First-principles data

crystal; space group; method; remark; magnetic moment per atom [Bohr magnetons per atom]
CsDyO8W2; P2/c; r²SCAN+rVV10; 4f moments left out; 0.00
MoSn2Th; Pnma; r²SCAN+rVV10; -; 0.00
EuK2O8PW; Ibca; r2SCAN; the magnetic order is undecided; 0.46
Y2Au2In; P4/mbm; r2SCAN; -; 0.00
Bi7Lu8O32Ta; C2; HSE06; -; 0.00
Ge32Sc15Sr; Cm; r2SCAN; -; 0.00
HfLi2O3; C2/m; r²SCAN+rVV10; -; 0.00
GeSiSe3; P21/c; r²SCAN+D4; -; 0.00